[r2SCAN] monoclinic HfO2 (P21/c), Sc on Hf's site next to a vacancy of O, charge +1, on the O site with 3 Hf at 2.04 to 2.14 Å: Bader atomic charge at a single O site (distance to defect centre: 2.0 Å) = -1.31 e, Bader atomic charge at a single O site (distance to defect centre: 2.1 Å) = -1.30 e, Bader atomic charge at a single O site (distance to defect centre: 2.3 Å) = -1.35 e, Bader atomic charge at a single O site (distance to defect centre: 2.4 Å) = -1.35 e, Bader atomic charge at a single Hf site (distance to defect centre: 2.8 Å) = 2.61 e, Bader atomic charge at a single O site (distance to defect centre: 2.9 Å) = -1.31 e